DFT results

Calculations on manganese replacing zirconium (Mn_Zr) in AlZr2Sc (space group P4/mmm) (1 out of 16) with GGA-PBEsol (remark: doubtful) yield a net spin moment of the cell of 2.624 μB.
With GGA-PBEsol, we obtain for tellurium replacing astatine (Te_At) in LaK2O6At (space group Fm-3m) (1 out of 4) (remark: doubtful: the cell isn't fully relaxed) a net spin moment of the cell of 1.006 μB and a largest spin moment on one atom of 0.116 μB.
Calculations on Mn substituting for Fe in FeSO4F (space group C2/c) (1 in 4) with LDA+U (remark: not the ground state) yield a net spin moment of the cell of 19 μB and a largest spin moment on one atom of 4.197 μB.
With GGA-PBEsol, we obtain for scandium replacing lithium (Sc_Li) (site 1 of 2) in hexagonal LiO (space group P63/mmc) (1 out of 16) a net spin moment of the cell of 2 μB and a largest spin moment on one atom of 0.517 μB.
With GGA-PBEsol, we obtain for a neutral Sc-on-Cu antisite in Ba3Sc2Cu2O5S2 (space group I4/mmm) (28-atom cell) (remark: doubtful) a net spin moment of the cell of 0.150 μB and a largest spin moment on one atom of 0.040 μB.
Calculations on Zn substituting for Ga in BaGaBO3F2 (space group P63/m) (1 in 6) with GGA-PBEsol yield a net spin moment of the cell of 1 μB and a largest spin moment on one atom of 0.114 μB.
With MS-B86bl, we obtain for a neutral O vacancy in BaMnWO6 (space group P312) (27-atom cell) a net spin moment of the cell of 11 μB and a largest spin moment on one atom of 3.599 μB.
Calculations on platinum replacing scandium (Pt_Sc) in zircon VScO4 (1 out of 6) with r2SCAN+D3(BJ)-ATM yield a net spin moment of the cell of 1 μB and a largest spin moment on one atom of 0.563 μB.
Calculations on a neutral sodium monovacancy (V_Na) in Ti2BiNaO6 (space group P4mm) (40-atom host supercell) with DD-RSH-CAM (remark: doubtful) yield a net spin moment of the cell of 0.250 μB and a largest spin moment on one atom of 0.057 μB.
With GGA-PBEsol, we obtain for sodium replacing gadolinium (Na_Gd) in hexagonal Gd2O3 (space group P-3m1) (x_Na = 16.7%) a net spin moment of the cell of 33 μB and a largest spin moment on one atom of 6.770 μB.
With r2SCAN+rVV10, we obtain for Nb substituting for W (next to 6 Te) in W2STe3 (space group P-3m1) (25% Nb) a net spin moment of the cell of 0.957 μB and a largest spin moment on one atom of 0.505 μB.
With rVV10, we obtain for tin replacing gallium (Sn_Ga) (site 2 of 8) in ordered GaSe0.625S0.375 (space group P3m1) (1 out of 24) (remark: doubtful) a net spin moment of the cell of 0.250 μB and a largest spin moment on one atom of 0.036 μB.